[r2SCAN+rVV10] Ga2AsP (001) [zincblende (100)]/CuBr (100) heterojunction, coincidence cell 2 (remark: not checked against measurements): hole barrier from Ga2AsP into CuBr = 0.20 eV, electron barrier from CuBr into Ga2AsP = 0.72 eV
[r2SCAN+rVV10 with HSE06 band edges] R-3m GeSb2Te4(0001) on R-3c InF3(01-12): hole barrier from GeSb2Te4 into InF3 = 5.77 eV
[r2SCAN+rVV10 with HSE06 band edges] BaGeO3 (001)/SrO (100) heterojunction: hole barrier from BaGeO3 into SrO = -1.91 eV, electron barrier from SrO into BaGeO3 = -1.18 eV
[r2SCAN+rVV10 with dielectric-dependent hybrid r2SCAN band edges] CuAlS2 (110)/cubic ZnS (110) heterojunction: hole barrier from CuAlS2 into ZnS = 0.85 eV
[r2SCAN+rVV10 with HSE06 band edges] AlF3 (10-14)/AgSbF6 (110) heterojunction: hole barrier from AlF3 into AgSbF6 = -3.65 eV, electron barrier from AgSbF6 into AlF3 = 3.76 eV
[r2SCAN+rVV10 with HSE06 band edges] Si2N2O (010)/AlTaO4 (010) heterojunction: hole barrier from Si2N2O into AlTaO4 = 1.49 eV, electron barrier from AlTaO4 into Si2N2O = 3.16 eV
[r2SCAN+rVV10] InGaAs2 (001) [zincblende (100)]/CuAlTe2 (001) heterojunction, coincidence cell 4 (remark: not checked against measurements): hole barrier from InGaAs2 into CuAlTe2 = -0.50 eV, electron barrier from CuAlTe2 into InGaAs2 = -1.82 eV
[r2SCAN+rVV10 with HSE06 band edges] Sr2Si (100)/InSb (110) heterojunction: hole barrier from Sr2Si into InSb = -0.22 eV, electron barrier from InSb into Sr2Si = 0.48 eV
[r2SCAN+rVV10 with HSE06 band edges] ZnSiO3 (110)/V2O5 (001) heterojunction: hole barrier from ZnSiO3 into V2O5 = 0.87 eV, electron barrier from V2O5 into ZnSiO3 = 3.59 eV
[r2SCAN+rVV10 with HSE06 band edges] I41/a SrMoO4(001) on R-3 La4Ti3O12(10-14): hole barrier from SrMoO4 into La4Ti3O12 = -1.48 eV, electron barrier from La4Ti3O12 into SrMoO4 = -0.79 eV
[r2SCAN+rVV10 with HSE06 band edges] AlTaO4 (010)/HgCdTe2 (001) [zincblende (100)] heterojunction: hole barrier from AlTaO4 into HgCdTe2 = -1.99 eV, electron barrier from HgCdTe2 into AlTaO4 = 2.56 eV
[r2SCAN+rVV10 with HSE06 band edges] cubic ZnS (100)/SnO (001) heterojunction: hole barrier from ZnS into SnO = -0.91 eV, electron barrier from SnO into ZnS = 2.25 eV
[r2SCAN+rVV10 with HSE06 band edges] HoNiSb (110)/cubic CdSe (110) heterojunction (remark: 4f levels left out): hole barrier from HoNiSb into CdSe = 1.52 eV, electron barrier from CdSe into HoNiSb = 0.54 eV
[r2SCAN+rVV10 with HSE06 band edges] cubic HfO2 (111)/ZrS2 (0001) heterojunction: hole barrier from HfO2 into ZrS2 = -0.13 eV, electron barrier from ZrS2 into HfO2 = 3.63 eV
[HSE06 hybrid DFT] ZnSnAs2 (100)/CdGeAs2 (100) heterojunction, coincidence cell 3 (remark: not checked against measurements): hole barrier from ZnSnAs2 into CdGeAs2 = 0.03 eV, electron barrier from CdGeAs2 into ZnSnAs2 = 0.23 eV
[r2SCAN+rVV10 with HSE06 band edges] F-43m TbNiSb(110) on Pnma YF3(010) (remark: 4f levels left out): hole barrier from TbNiSb into YF3 = 7.66 eV, electron barrier from YF3 into TbNiSb = -2.21 eV